Simulation summary

Q: What does r²SCAN give for an In atom (neighbours O at 2.10, 2.10, 2.12, 2.24 and 2.26 Å; nearest metal Ga at 3.18 Å; 2.59 Å from the defect) at interstitial H (charge +1; as a hydroxyl; nearest metals In at 2.6 Å, In at 2.6 Å, In at 2.8 Å, Ga at 2.8 Å and Ga at 3.0 Å) in amorphous indium gallium oxide with an atomic In:Ga ratio of 2:1 (remark: not checked against measurements; a learned potential made the glass; without the cell's charged background, about 0.2 eV higher per unit of positive charge; with the core hole its sign may differ)?
A: The initial-state contribution to the In 1s binding energy shift from the average over In atoms in the defect-free film is 0.51 eV and the initial-state chemical shift of the In 1s XPS binding energy from the same atom's defect-free value is 0.44 eV.

Task: estimate the r²SCAN result for an In atom (neighbours O at 2.15, 2.18, 2.20, 2.23 and 2.27 Å; H at 1.96 Å; nearest metal Zn at 3.01 Å; 1.96 Å from the defect) at an O vacancy holding one H (charge +1; as H on metal; the missing O was bonded to 3 In; nearest metals In at 2.1 Å, In at 2.3 Å, In at 2.5 Å, Zn at 3.4 Å and In at 3.5 Å) in amorphous In-Ga-Zn oxide (In:Ga:Zn = 5:1:6) (remark: not checked against measurements; a learned potential made the glass; without the cell's charged background, about 0.2 eV higher per unit of positive charge; with the core hole its sign may differ).
Answer: initial-state contribution to the In 1s binding energy shift from the average over In atoms in the defect-free film 0.43 eV and initial-state chemical shift of the In 1s XPS binding energy from the same atom's defect-free value 0.41 eV

Task: estimate the r²SCAN result for an In atom (bonded to 6 O; 3.37 Å from the defect) at an O vacancy holding one H (charge +1; as H on metal; the missing O was bonded to 4 In; nearest metals In at 2.1 Å, In at 2.1 Å, In at 2.5 Å, In at 2.9 Å and Zn at 3.7 Å) in amorphous In-Ga-Zn oxide (In:Ga:Zn = 10:1:1) (remark: not checked against measurements; a learned potential made the glass; without the cell's charged background, about 0.2 eV higher per unit of positive charge; with the core hole its sign may differ).
Answer: initial-state contribution to the In 1s binding energy shift from the average over In atoms in the defect-free film -0.33 eV and initial-state chemical shift of the In 1s XPS binding energy from the same atom's defect-free value 0.04 eV

Q: What does r²SCAN give for an In atom (bonded to 5 O; 2.66 Å from the defect) at interstitial H (charge +1; as a hydroxyl; nearest metals Zn at 2.3 Å, In at 2.6 Å, In at 2.7 Å, In at 2.8 Å and In at 3.0 Å) in amorphous indium zinc oxide with an atomic In:Zn ratio of 2:1 (remark: not checked against measurements; a learned potential made the glass; without the cell's charged background, about 0.2 eV higher per unit of positive charge; with the core hole its sign may differ)?
A: The initial-state contribution to the In 1s binding energy shift from the average over In atoms in the defect-free film is 0.02 eV and the initial-state chemical shift of the In 1s XPS binding energy from the same atom's defect-free value is 0.38 eV.

Q: What does r²SCAN give for an In atom (bonded to 6 O; 3.97 Å from the defect) at interstitial H (charge -1; as a hydroxyl; nearest metals Ga at 2.4 Å, In at 2.7 Å, Ga at 3.0 Å, Ga at 3.3 Å and Ga at 3.4 Å) in amorphous In-Ga-Zn-O (In:Ga:Zn = 1:4:1) (remark: not checked against measurements; a learned potential made the glass; metals trap two of the electrons, and in HSE06 such forms are almost never as stable as charge +1; includes a lasting rearrangement of the glass; without the cell's charged background, about 0.2 eV higher per unit of positive charge; with the core hole its sign may differ)?
A: The initial-state contribution to the In 1s binding energy shift from the average over In atoms in the defect-free film is -0.13 eV and the initial-state chemical shift of the In 1s XPS binding energy from the same atom's defect-free value is 0.21 eV.

Q: What does r²SCAN give for an In atom (with a share of the trapped electrons; neighbours O at 2.14, 2.20, 2.28, 2.34, 2.53 and 2.62 Å; nearest metal In at 2.69 Å; 2.66 Å from the defect) at interstitial H (charge -1; as a hydroxyl; nearest metals Ga at 2.4 Å, Ga at 2.6 Å, In at 2.7 Å, Ga at 2.9 Å and In at 2.9 Å) in amorphous indium gallium oxide with an atomic In:Ga ratio of 1:2 (remark: not checked against measurements; a learned potential made the glass; metals trap two of the electrons, and in HSE06 such forms are almost never as stable as charge +1; includes a lasting rearrangement of the glass; without the cell's charged background, about 0.2 eV higher per unit of positive charge; with the core hole its sign may differ)?
A: The initial-state contribution to the In 1s binding energy shift from the average over In atoms in the defect-free film is 0.29 eV and the initial-state chemical shift of the In 1s XPS binding energy from the same atom's defect-free value is 0.38 eV.

Task: estimate the r²SCAN result for an In atom (bonded to 5 O; 3.88 Å from the defect) at an O vacancy with one H 2.8 Å away (charge -1; as H on metal; the missing O was bonded to 2 In and 1 Zn; the metals nearest to the vacant site are In at 1.8 Å, Zn at 1.9 Å, In at 2.5 Å, Zn at 2.7 Å and In at 3.6 Å) in amorphous indium zinc oxide with an atomic In:Zn ratio of 5:1 (remark: not checked against measurements; a learned potential made the glass; it may ionize in a larger cell; metals trap two of the electrons, and in HSE06 such forms are almost never as stable as charge +1; without the cell's charged background, about 0.2 eV higher per unit of positive charge; with the core hole its sign may differ).
Answer: initial-state contribution to the In 1s binding energy shift from the average over In atoms in the defect-free film 0.00 eV and initial-state chemical shift of the In 1s XPS binding energy from the same atom's defect-free value 0.12 eV

Task: estimate the r²SCAN result for an In atom (bonded to 6 O; 3.47 Å from the defect) at an O vacancy with one H 6.8 Å away (charge +1; as H on metal; the missing O was bonded to 2 In, 1 Ga and 1 Zn; the metals nearest to the vacant site are Zn at 1.9 Å, In at 1.9 Å, Ga at 2.3 Å, In at 2.5 Å and In at 3.4 Å) in amorphous In-Ga-Zn-O (In:Ga:Zn = 3:2:1) (remark: not checked against measurements; a learned potential made the glass; includes a lasting rearrangement of the glass; without the cell's charged background, about 0.2 eV higher per unit of positive charge; with the core hole its sign may differ).
Answer: initial-state contribution to the In 1s binding energy shift from the average over In atoms in the defect-free film -0.17 eV and initial-state chemical shift of the In 1s XPS binding energy from the same atom's defect-free value -0.13 eV

Task: estimate the r²SCAN result for an In atom (neighbours O at 2.14, 2.15, 2.20, 2.20 and 2.31 Å; H at 1.89 Å; nearest metal Zn at 3.05 Å; 1.89 Å from the defect) at interstitial H (charge -1; as H on metal; nearest metals In at 1.9 Å, In at 2.2 Å, Ga at 2.8 Å, Zn at 2.9 Å and In at 2.9 Å) in amorphous In-Ga-Zn-O (In:Ga:Zn = 3:1:1) (remark: not checked against measurements; a learned potential made the glass; usually not the lowest form at this charge; without the cell's charged background, about 0.2 eV higher per unit of positive charge; with the core hole its sign may differ).
Answer: initial-state contribution to the In 1s binding energy shift from the average over In atoms in the defect-free film -0.29 eV and initial-state chemical shift of the In 1s XPS binding energy from the same atom's defect-free value -0.43 eV